First-principles data

crystal	method	remark	electron barrier from the first layer into the second [eV]
AlAs0.6875P0.3125/MgS0.875Te0.125 on Ge(110)	HSE06+SOC	this method failed a lab check: barrier for electrons	0.252